Calculated properties

AuPtTi in P4/nmm / HISS / near-Fermi-level density of states (DOS, window half-width ≈ 0.2 eV) 0.248 states/eV per atom